First-principles data

MgAg2SiSe3S(010) [Pc] | r2SCAN meta-GGA | ionization potential 5.8 eV
InZn5La2 [Cmcm] | r2SCAN meta-GGA | density 6.88 g/cm³ | energy above competing phases 22 meV/atom | cohesive energy 2.64 eV/atom | states at Fermi level 0.50 per eV per atom
SnCo2Dy6 [Immm] | r²SCAN+rVV10 | volume 25 Å³/atom
AgNaF4 [I4/mcm] | r²SCAN+rVV10 | calculated band gap 1.8 eV
CdRbGe(100) [P21/c] | r2SCAN meta-GGA | surface energy 0.2 J/m2
Nb2V2C3 [C2/m], interstitial O | r2SCAN meta-GGA | binding energy of one added O atom 2.68 eV | volume that one added O atom takes up 5.4 Å³ | change of the cell's net moment with one O atom added 0.00 μB
Ni2O5S [C2/m] | HSE06 hybrid DFT | calculated least direct gap 4.01 eV | density 3.89 g/cm³ | energy above competing phases 42 meV/atom
Al3Zr4(30-31) [P6/mmm] | r2SCAN meta-GGA | surface energy 2.0 J/m2
ScBiTe3 [P21/m] | HSE06 hybrid DFT | calculated band gap 1.3 eV
BeGeN2 [Pna21], Co at an interstitial site (Co_i) | the study of a defect in HSE06 (with r²SCAN's lattice and size correction) | defect's donor level by HSE06, below the conduction-band bottom 1.34 eV | defect's acceptor level by HSE06, above the valence-band top 4.06 eV | defect's deepest level by HSE06, from the nearer band edge 1.34 eV
VMg2O3 [P-3m1] | r2SCAN meta-GGA | calculated band gap 2.0 eV
Hf2SiC [P63/mmc] | r2SCAN meta-GGA | shear modulus 113 GPa | Young's modulus 279 GPa